Computed values

1. amorphous arsenic-tellurium (39 at.% As and 61 at.% Te): r2SCAN+rVV10 (remark: a learned potential made the glass) harmonic heat capacity (100 K) 0.184 J/(g K), harmonic heat capacity (150 K) 0.208 J/(g K), harmonic heat capacity (200 K) 0.218 J/(g K), harmonic heat capacity (250 K) 0.223 J/(g K), harmonic heat capacity (300 K) 0.226 J/(g K), harmonic heat capacity (400 K) 0.229 J/(g K)
2. amorphous La53Ta27Al15Hf5 oxide: r2SCAN+rVV10 (remark: a learned potential made the glass; this method failed its lab check; its conductivities tend to be low) Allen-Feldman thermal conductivity (100 K) 0.375 W/(m K), Allen-Feldman thermal conductivity (150 K) 0.499 W/(m K), Allen-Feldman thermal conductivity (200 K) 0.588 W/(m K), Allen-Feldman thermal conductivity (250 K) 0.650 W/(m K), Allen-Feldman thermal conductivity (400 K) 0.749 W/(m K), Allen-Feldman thermal conductivity (500 K) 0.780 W/(m K)